Computed values

RbScC2O6 [R-3] by HSE06 (remark: without LO-TO splitting) → highest zone-center phonon 1463 cm⁻¹
wurtzite-stannite Cu2CdSiSe4, +2% axial strain along [100] at fixed cross-section by PET-OMat-S (machine-learned potential) (remark: without LO-TO splitting) → highest zone-center phonon 383 cm⁻¹
AuSeCl [P-1] by PET-OMat-S+D3(BJ) (machine-learned potential) (remark: without LO-TO splitting) → highest zone-center phonon 337 cm⁻¹
Zr4CN [Cmmm], biaxially strained by +1% in the (010) plane by HSE06 (remark: without LO-TO splitting) → highest zone-center phonon 608 cm⁻¹
RuNiCu [I4mm] by PBEsol (remark: without LO-TO splitting) → highest zone-center phonon 266 cm⁻¹
CdIn2SnO6 [R3], +1.5% strain applied along the [1-100] axis by PBEsol (remark: without LO-TO splitting) → highest zone-center phonon 593 cm⁻¹
CsRbTe [P42/mmc] by r2SCAN (remark: without LO-TO splitting) → highest zone-center phonon 85 cm⁻¹
CrFeCoPb [F-43m], constrained to the CrFeCoGe lattice by r2SCAN (remark: without LO-TO splitting) → highest zone-center phonon 317 cm⁻¹
YPtAuAg [I-4m2], -0.5% strain applied along the [001] axis by PET-OMat-S (machine-learned potential) (remark: without LO-TO splitting) → highest zone-center phonon 180 cm⁻¹
Au2In2BiSb [P-4m2], +2% biaxial strain in the (001) plane by PBEsol (remark: without LO-TO splitting) → highest zone-center phonon 131 cm⁻¹
Ga2AlN2P [Cm] by PBEsol (remark: without LO-TO splitting) → highest zone-center phonon 652 cm⁻¹
In4AlSb5 [R3m] by r2SCAN (remark: without LO-TO splitting) → highest zone-center phonon 311 cm⁻¹